formula & space group & case & method & theoretical min. direct gap [eV] \\
\hline
monoclinic InCdAgS3 & No. 8 & (010) facet, 6.1 Å slab & DFT-LDA & 1.189 \\